{"compound": "(110) cubic Ba2NiRhO6 surface", "space_group": "Fm-3m", "system": "terminated by 2 O over Ba2NiRhO2, from the bulk band edges", "method": "r2SCAN+U", "electron affinity χ [eV]": 5.53}
{"compound": "LaSi2P6", "space_group": "Cmc21", "system": "(130) surface, ending in P over P and 3 P, from the bulk band edges", "method": "DFT (r2SCAN)", "electron affinity χ [eV]": 3.95}
{"compound": "(010) α-barium dichromate surface", "system": "terminated by 2 O over 2 O and Cr2O2, from the bulk band edges", "method": "DFT (r2SCAN)", "electron affinity χ [eV]": 5.65}
{"compound": "(112) tetragonal Ni2W(CN)8 surface", "space_group": "I4/mcm", "system": "terminated by 2 C over 2 N, from the bulk band edges", "method": "hybrid DFT (HSE06)", "electron affinity χ [eV]": 3.30}
{"compound": "(001) triclinic ZnIn2TeSe3 surface", "space_group": "P1", "system": "terminated by half a plane of In over 2 Se, from the bulk band edges", "method": "hybrid DFT (HSE06)", "electron affinity χ [eV]": 4.36}
{"compound": "(210) cubic Sr6ZrO8 surface", "space_group": "Fm-3m", "system": "terminated by O over 2 Sr (out of Sr2ZrO2) and O, from the bulk band edges", "method": "DFT (r2SCAN)", "electron affinity χ [eV]": -0.17}
{"compound": "(10-1) double perovskite Ca2AlTaO6 surface", "system": "terminated by 2 O over O, from the bulk band edges", "method": "hybrid DFT (HSE06)", "electron affinity χ [eV]": 1.76}
{"compound": "(001) monoclinic ordered Ga0.125Al0.875N surface", "space_group": "Cm", "system": "terminated by Al2N2 over Al2N2 and Al2N2, from the bulk band edges", "method": "hybrid DFT (HSE06)", "electron affinity χ [eV]": 1.41}
{"compound": "KB5O7(OH)2·H2O", "space_group": "P21/c", "system": "(001) surface, ending in H over O (out of B2O), O2H (out of O3H), half a plane of O, O (out of O3H), B, B (out of BO), 2 B and O, from the bulk band edges", "method": "r2SCAN+rVV10", "electron affinity χ [eV]": 1.52}
{"compound": "(021) monoclinic SrNiRuO6 surface", "space_group": "C2", "system": "terminated by O over Ni, from the bulk band edges", "method": "hybrid DFT (HSE06)", "electron affinity χ [eV]": 5.16}
{"compound": "W2SeS3", "space_group": "P-6m2", "system": "(0001) surface, ending in S over W, S, S, W, S and Se, from the bulk band edges", "method": "r2SCAN+rVV10", "electron affinity χ [eV]": 4.18}
{"compound": "(001) tetragonal Ba4Sn3O10 surface", "space_group": "I4/mmm", "system": "terminated by O over Ba, from the bulk band edges", "method": "DFT (r2SCAN)", "electron affinity χ [eV]": 1.87}
{"compound": "Cu3V2O9(O2)", "space_group": "C2/m", "system": "(001) surface, ending in half a plane of O over 2 O, V and O, from the bulk band edges", "method": "hybrid DFT (HSE06)", "electron affinity χ [eV]": 7.00}
{"compound": "(310) spinel cadmium indium sulfide surface", "system": "terminated by half a plane of InS2 over S, from the bulk band edges", "method": "DFT (r2SCAN)", "electron affinity χ [eV]": 4.88}
{"compound": "Rb2C6O4Br2·2H2O", "space_group": "P21/c", "system": "(101) surface, ending in Br over half a plane of H and O, from the bulk band edges", "method": "hybrid DFT (HSE06)", "electron affinity χ [eV]": 3.20}
{"compound": "SrSc2S4", "space_group": "Pnma", "system": "(101) surface, ending in S over ScS, from the bulk band edges", "method": "DFT (r2SCAN)", "electron affinity χ [eV]": 4.34}